First-principles data

HfO2: polar orthorhombic HfO2 with 1 N, 1 Ti and 1 H added, and 1 Hf and 2 O removed, in charge state +2, structure a2933d; PBEsol; energy from the start -0.53 eV
Si: the Si(001) surface with 1 Hf, 1 N and 1 H added, and 1 Si removed, structure 6c4608; PBEsol; energy from the start 0.31 eV
Cu: the Cu(100) surface with 1 Cu, 1 O and 1 H added, structure 0f67dc; PBEsol; energy from the start -0.55 eV
SiC: 4H-SiC with 3 H added and 1 Si removed, in charge state +1, structure d53a2e; PBEsol; energy from the start -1.14 eV